DFT (PBEsol) predicts that ZnSnP2 in I-42d (on the lattice of ZnSnAs2) has a bulk modulus B$_0$ of 40 GPa. Experiment gives unstrained ZnSnP2 (chalcopyrite, I-42d) a bulk modulus of 69.4 GPa (298 K).